Computed values

We ran DFT-PBEsol on In$_3$PAs$_2$ [Imm2, no. 44] (-0.8% biaxial strain in the (001) plane) and found that its elastic strain energy is 0.873 meV per atom and its mean in-plane stress (negative in compression) is -0.638 GPa.
We ran WC on WGe$_2$ [I4/mmm, no. 139] and found that its electronic density of states near the Fermi level (within about 0.2 eV) is 0.290 states/eV per atom and its average Fermi velocity is 4.616 10⁵ m/s.
When TlLiZnS$_2$ [I$\bar{4}$m2, no. 119] is calculated with AM05, the V/N is 20.2 Å3/atom.
We ran PET-OMat-S (machine-learned potential) on Ta$_2$Au [C2/m, no. 12] (on the lattice of V2Au) and found that its Hill-averaged shear modulus G$_H$ is 70.91 GPa, its VRH-averaged elastic modulus E is 200.4 GPa, its isotropic Poisson ratio (VRH) is 0.413, its isotropic aggregate V$_P$ is 4.801 km/s, its speed of sound (shear waves, polycrystal) is 1.847 km/s and its Debye temperature from elastic constants is 253.6 K.
We ran DFT-PBEsol on Mn$_3$Pd$_{11}$ [C2/m, no. 12] (on the lattice of Mn3Au11) and found that its net spin moment is 1.06 Bohr magnetons per atom.
When BaSb$_2$O$_6$ [P$\bar{3}$1m, no. 162] (on the lattice of PbSb2O6) is calculated with DFT (LDA), the calculated min. direct gap is 3.010 eV.
We ran optB88-vdW on Ta2VRu3 [P63/mmc] and found that its electronic density of states near the Fermi level (within about 0.4 eV) is 1.076 states/eV per atom.
We ran DFT-HSE06 on BaLa2FeS5 [I4/mcm] (spins ferromagnetic) and found that its V/N is 24.3 Å3/atom.